compound & system & method & remark & result \\
\hline
Y/1T-PtS2 monolayer with one upper-face S monovacancy (one Y atom, no substrate) & at the global minimum of the potential energy surface & r2SCAN+rVV10 & - & out-of-plane position relative to the sheet centre plane 0.83 Å; Y Bader charge 1.94 e; atomic moment of yttrium by Hirshfeld analysis 0.01 μB; total magnetic moment 1 μB; closest Y–Pt distance 2.62 Å; closest Y–S distance 2.66 Å \\
single Mn atom on free-standing ML h-BN with an N-rich 5-7 tilt grain boundary (N-N bonds, misorientation 21.8°) & adsorption minimum, atom coming from beneath the sheet & r2SCAN+rVV10 & this method missed its lab check & out-of-plane position relative to the sheet centre plane -3.51 Å \\